DFT results

crystal; symmetry; system; functional; remark; ΔE_f [eV]
ordered Cd0.2Zn0.8S0.2Se0.8; Cm; neutral zinc vacancy (site 2 of 4), 30-atom supercell, referenced to the pure elements; revPBE; doubtful: it includes the strain energy of another functional's geometry; 2.58